Calculated properties

| formula | case | functional | remark | core-hole screening contribution to the Zn 2p3/2 BE shift relative to the substrate signal [eV] |
|---|---|---|---|---|
| hydroxyl-terminated wurtzite ZnO(0001) with bridging OH at a surface density of 5.6 nm⁻² | surface Zn atom (bonded to 4 O; 1.4 Å below the adsorbate-free surface's top heavy atom) beside intact adsorbed SiMe3(NMe2), coverage 0.92 × 10¹⁴ cm⁻² | r2SCAN ΔSCF on r2SCAN+rVV10 geometries | its lab check passed, but had no case like this; the slab has an unscreened polarization field; a bond of the surface opens | 0.13 |